First-principles data

Calculations on a Si dangling bond (backed by three Si, a centre of the Pb family) near the interface of SiO2/Si(110) (Si side of interface 1, d = 1.0 Å) with HISS (remark: one site in one model; the same calculation in HSE06 failed its lab check) yield an effective correlation energy U_eff at charge state 0 of 1.11 eV.
Calculations on H_i near the amorphous SiO2/amorphous InGaZnO4 interface, model 2 (within amorphous SiO2, 0.9 Å off interface 2, attached to 1 O in charge state q = +1, to 1 Zn in charge state q = -1) with r²SCAN (remark: one site in one model; its depth differs with its charge; the same calculation in HSE06 missed its lab check) yield an effective correlation energy U_eff at charge state 0 of -3.28 eV.
With HSE, we obtain for substitutional N at the O site in a-InGaZnO with In:Ga:Zn = 5:1:3 (site: O, original neighbors: In 2.07 Å, Zn 2.15 Å, In 2.23 Å, In 2.34 Å) (remark: a learned potential made the glass; not checked against measurements, and a related check on crystals missed; a single hole may be bound too weakly; one site in one model; may include the glass's own relaxation) an effective correlation energy U_eff of 0.57 eV.
Calculations on substitutional N at the O site in a-InGaZnO with In:Ga:Zn = 1:3:2 (averaged over sites) with HSE (remark: a learned potential made the glass; not checked against measurements, and a related check on crystals missed; a single hole may be bound too weakly) yield an effective correlation energy U_eff of 0.03 eV.
With HISS, we obtain for an O vacancy near the interface of Al2O3 on Al0.25Ga0.75N(0001) (2.9 Å into the amorphous Al2O3 from interface 2, the N face, (000-1), of Al0.25Ga0.75N against Al2O3, at a site bonded to 3 Al) (remark: one site in one model; includes a wider rearrangement of the stack; a lower structure may be missing; the same calculation in HSE06 missed its lab check) an effective correlation energy U_eff at charge state +1 of -0.68 eV.
With r²SCAN, we obtain for N_O in a-In2O3 (O site, d(In–O) = 2.07, 2.08, 2.14 Å in the defect-free cell) (remark: a learned potential made the glass; not checked against measurements, and a related check on crystals missed; a single hole may be bound too weakly; one site in one model) an effective correlation energy U_eff of 0.75 eV.
Calculations on nitrogen vacancy near the Al2O3/GaN(0001) interface (6.2-Å depth in GaN relative to interface 2, (000-1) (N-polar) GaN face adjoining Al2O3, bonded to 4 Ga atoms) with HISS (remark: one site in one model; the same calculation in HSE06 missed its lab check) yield an effective correlation energy U_eff at charge state +2 of -0.05 eV, an effective correlation energy U_eff at charge state +1 of 2.76 eV and an effective correlation energy U_eff at charge state 0 of 0.08 eV.
Calculations on an interstitial O2 molecule in amorphous In-Ga-Zn oxide (In:Ga:Zn = 2:1:2) (mean over sites beside voids) with DD-PBE0 (remark: a learned potential made the glass; not checked against measurements, and a related check on crystals missed) yield an effective correlation energy U_eff of 0.31 eV.
With HSE, we obtain for interstitial H near the interface of pseudomorphic Si0.5Ge0.5 on Si(001) (4.1 Å into the Si from interface 1, bonded to 2 Si at charge +1, bonded to 1 Si at charge -1) (remark: one site in one model; this method missed its lab check) an effective correlation energy U_eff at charge state 0 of -0.28 eV.
With HSE, we obtain for a Ga vacancy near the interface of pseudomorphic Al0.5Ga0.5N on GaN(0001) (6.0 Å into the Al0.5Ga0.5N from interface 2, the N face, (000-1), of GaN against Al0.5Ga0.5N, at a site bonded to 4 N) (remark: one site in one model; a nearby site is lower; a lower state of another sort isn't counted; this method missed its lab check) an effective correlation energy U_eff at charge state -2 of 0.37 eV.
With DD-PBE0, we obtain for a-In-Ga-Zn-O (In:Ga:Zn = 4:1:1) containing an O_i defect (where at net charge 0 the defect is a peroxide dumbbell, its two O ends bound to In at 2.22/2.30/2.30 Å and 2.16/2.17 Å respectively) (remark: a learned potential made the glass; not checked against measurements, and a related check on crystals missed; a single hole may be bound too weakly; one site in one model; includes a lasting rearrangement of the glass) an effective correlation energy U_eff of -0.97 eV.
Calculations on dangling bond on a silicon atom with two Si and one O nearest neighbors, in the vicinity of the Al2O3/Si(001) interface (interface 2 (lower Si(001) face in contact with Al2O3), 0.6 Å into the Si) with r²SCAN (remark: one site in one model; the same calculation in HSE06 failed its lab check) yield an effective correlation energy U_eff at charge state 0 of 0.29 eV.
With HSE06 (relaxed in HSE06), we obtain for a molecule of O2 occupying an interstice in an amorphous oxide of Ga and Zn in the atomic ratio 1:2 (adjacent to a void, where the charge 0 state is a triplet O2 molecule with no metal bound to either O) (remark: a learned potential made the glass; not checked against measurements, and a related check on crystals missed; one site in one model; includes a lasting rearrangement of the glass) an effective correlation energy U_eff of 0.27 eV.
Calculations on an N vacancy near the interface of SiO2 on Si3N4 (5.0 Å from interface 2 in a-Si3N4, coordinated by 3 Si) with TASK (remark: one site in one model; not converged with the cell's size; the same calculation in HSE06 missed its lab check) yield an effective correlation energy U_eff at charge state -1 of 3.52 eV and an effective correlation energy U_eff at charge state -2 of 0.44 eV.
Calculations on a C dangling bond (backed by three Si) near the interface of nitrided SiO2 on 4H-SiC(11-20) (0.8 Å on the 4H-SiC side of interface 1) with HSE (remark: one site in one model; this method failed its lab check) yield an effective correlation energy U_eff at charge state 0 of 2.01 eV.
Calculations on interstitial O in amorphous In-Ga-O with an In/Ga atomic ratio of 1/1 (at a site where it rests at charge 0 as a peroxide ion, with O bonded to In at 2.24 Å, In at 2.39 Å, In at 2.63 Å, and O bonded to In at 2.13 Å, In at 2.17 Å, Ga at 2.34 Å) with HSE06 (relaxed in HSE06) (remark: a learned potential made the glass; not checked against measurements, and a related check on crystals missed; one site in one model; a lower form of another sort isn't counted) yield an effective correlation energy U_eff of -0.92 eV.
Calculations on a-In-Ga-Zn-O (In:Ga:Zn = 1:2:1) containing an O_i defect (at a site where it rests at charge 0 as a peroxide ion, with O bonded to Zn at 2.04 Å, Zn at 2.04 Å, Zn at 2.05 Å, and O bonded to Ga at 2.01 Å, In at 2.20 Å) with HISS (remark: a learned potential made the glass; not checked against measurements, and a related check on crystals missed; a single hole may be bound too weakly; one site in one model; includes a lasting rearrangement of the glass) yield an effective correlation energy U_eff of -0.86 eV.
With HSE06 (relaxed in HSE06), we obtain for a-In-Ga-Zn-O (In:Ga:Zn = 2:1:3) containing an O_i defect (site relaxing to a peroxide at q = 0, first O: d(O–In) = 2.09, 2.19 Å, second O: d(O–In) = 2.20 Å, d(O–Zn) = 2.24 Å) (remark: a learned potential made the glass; not checked against measurements, and a related check on crystals missed; one site in one model) an effective correlation energy U_eff of -0.32 eV.
Calculations on a-In-Ga-Zn-O (In:Ga:Zn = 1:1:2) containing an O_i defect (peroxide site, bond lengths at q = 0: O(1)–Ga 1.94 Å, O(1)–Zn 1.98 and 2.24 Å, O(2)–Zn 2.09 and 2.22 Å) with HISS (remark: a learned potential made the glass; not checked against measurements, and a related check on crystals missed; a single hole may be bound too weakly; one site in one model) yield an effective correlation energy U_eff of -1.19 eV.
With HISS, we obtain for interstitial H near the SiO2/Si0.75Ge0.25(110) interface, with the Si0.75Ge0.25 strained to Si (0.1 Å into the Si0.75Ge0.25 from interface 2, bonded to 1 O at charge +1, bonded to 1 Si at charge -1) (remark: one site in one model; its depth differs with its charge; the same calculation in HSE06 missed its lab check) an effective correlation energy U_eff at charge state 0 of -0.63 eV.
Calculations on N on O's site in amorphous Ga-Zn oxide (Ga:Zn = 2:1) (at an O site originally bonded to Ga at 1.86 Å, Ga at 1.92 Å, Ga at 2.02 Å) with DD-PBE0 (remark: a learned potential made the glass; not checked against measurements, and a related check on crystals missed; a single hole may be bound too weakly; one site in one model; includes a lasting rearrangement of the glass) yield an effective correlation energy U_eff of 0.23 eV.
Calculations on self-trapped holes (peroxide, charge state +2) in amorphous Ga-Zn-O (Ga:Zn = 5:1) (localized within a few Å of an O site at the valence band maximum, originally coordinated by one Ga (1.81 Å) and two Zn (1.88, 1.96 Å)) with r²SCAN (remark: a learned potential made the glass; not checked against measurements, and a related check on crystals missed; a single hole may be bound too weakly; one site in one model; the holes would rather be in the valence band) yield an effective correlation energy U_eff of 0.50 eV.
Calculations on N_O in amorphous Ga-Zn oxide (Ga:Zn = 1:5) (at the oxygen site with four zinc nearest neighbours at 1.85, 1.94, 2.02 and 2.44 Å prior to defect formation) with r²SCAN (remark: a learned potential made the glass; not checked against measurements, and a related check on crystals missed; a single hole may be bound too weakly; one site in one model; includes a lasting rearrangement of the glass) yield an effective correlation energy U_eff of 0.26 eV.
With HSE, we obtain for interstitial O in amorphous In-Zn-O with an In/Zn atomic ratio of 5/1 (site hosting a peroxo group at defect charge 0, one O having In neighbors at 2.11 and 2.27 Å, its partner Zn at 2.15 Å and In at 2.23 and 2.23 Å) (remark: a learned potential made the glass; not checked against measurements, and a related check on crystals missed; a single hole may be bound too weakly; one site in one model) an effective correlation energy U_eff of -1.41 eV.
With HISS, we obtain for substitutional Ga on an Hf site near the amorphous HfO2/amorphous InGaZn4O7 interface (0.7 Å from interface 1 in a-HfO2, coordinated by 5 O) (remark: one site in one model; the same calculation in HSE06 missed its lab check) an effective correlation energy U_eff at charge state 0 of -0.63 eV.
With DD-PBE0, we obtain for a-In-Ga-Zn-O (In:Ga:Zn = 3:2:1) containing an O_i defect (at a site where it rests at charge 0 as a peroxide ion, with O bonded to In at 2.14 Å, In at 2.14 Å, and O bonded to Zn at 1.96 Å, In at 2.24 Å, Zn at 2.30 Å) (remark: a learned potential made the glass; not checked against measurements, and a related check on crystals missed; a single hole may be bound too weakly; one site in one model) an effective correlation energy U_eff of -0.14 eV.
With r²SCAN, we obtain for H_i near the a-HfO2/a-SiO2 interface (within amorphous SiO2, 4.0 Å off interface 2, attached to 1 O in charge state q = +1, to 1 Si in charge state q = -1) (remark: one site in one model; includes a wider rearrangement of the stack; its depth differs with its charge; the same calculation in HSE06 missed its lab check) an effective correlation energy U_eff at charge state 0 of -1.71 eV.
With HISS, we obtain for amorphous InGaZnO4 containing one interstitial O2 molecule (at the edge of a void, where it stays an S = 1 O2 molecule at net charge 0, one O with no metal neighbor and the other attached to Zn at 2.46 Å) (remark: a learned potential made the glass; not checked against measurements, and a related check on crystals missed; one site in one model) an effective correlation energy U_eff of 1.09 eV.
With TASK, we obtain for an O vacancy near the interface of Hf0.5Zr0.5O2/SiO2 on Si(001) (1.7 Å into the amorphous SiO2 from interface 3, the second interface of SiO2 with Hf0.5Zr0.5O2, at a site bonded to 2 Si) (remark: one site in one model; not converged with the cell's size; the same calculation in HSE06 missed its lab check) an effective correlation energy U_eff at charge state +1 of -1.95 eV.
Calculations on interstitial O in amorphous In-Ga-Zn oxide (In:Ga:Zn = 1:4:1) (at a site where it rests at charge 0 as a peroxide ion, with O bonded to Ga at 2.06 Å, In at 2.26 Å, Zn at 2.29 Å, and O bonded to Ga at 1.97 Å, In at 2.17 Å) with HISS (remark: a learned potential made the glass; not checked against measurements, and a related check on crystals missed; a single hole may be bound too weakly; one site in one model) yield an effective correlation energy U_eff of -1.62 eV.
Calculations on an O2 molecule at an interstitial site in amorphous InGaZnO with an In:Ga:Zn ratio of 5:1:6 (cavity-adjacent site, triplet η¹-O2 on Zn when q = 0, r(Zn–O) = 2.27 Å, terminal O not metal-coordinated) with HSE (remark: a learned potential made the glass; not checked against measurements, and a related check on crystals missed; one site in one model) yield an effective correlation energy U_eff of 0.30 eV.
Calculations on self-trapped holes (a peroxide at charge +2) in amorphous In-Ga oxide (In:Ga = 3:1) (on atoms within a few Å of an O site at the top of the valence band, originally bonded to In at 2.03 Å, In at 2.05 Å, In at 2.21 Å) with HSE (remark: a learned potential made the glass; not checked against measurements, and a related check on crystals missed; a single hole may be bound too weakly; one site in one model; a lower form of another sort isn't counted) yield an effective correlation energy U_eff of -0.92 eV.